First-principles data

an extra Ag atom in amorphous Si4O5N2, charge 0, mean over cells' lowest sites by r²SCAN (remark: this method missed its lab check; a learned potential made the glass; charge or spin leaves the guest in some cells) -> NN distance around Ag 2.16 Å